Calculated properties

o-HfO2(100)/a-SiO2 heterostructure, interstitial H (charge +1; 1.4 Å into the amorphous SiO2 from the interface; nearest its centre are H at 0.0 Å, O at 1.0 Å and O at 2.1 Å) in a stack by PBEsol on HSE06 geometries (remark: atoms' shifts narrowly missed their lab check; one small model of the interface) → initial-state O 1s core-electron binding energy shift (ΔCEBE) induced by the defect on one atom lying 3.2 Å from its centre, the higher in value of 2 classes at that radius 0.45 eV, defect-induced Si 2p core-level binding-energy shift without final-state effects, for an individual atom 3.2 Å from the defect centre 0.31 eV, defect-induced O 1s core-level binding-energy shift without final-state effects, for an individual atom 3.3 Å from the defect centre 0.57 eV
the gas-phase protolysis Rh(MeCp)(chd) + CH3SH → Rh(CH3S)(chd) + MeCpH, MeCpH: 1-methylcyclopentadiene, chd: 1,3-cyclohexadiene by ωB97X-D3(BJ) → ΔS_rxn at 298 K and 1 bar 20.0 J/(mol K), zero-point energy difference (products minus reactants) 3.1 kJ/mol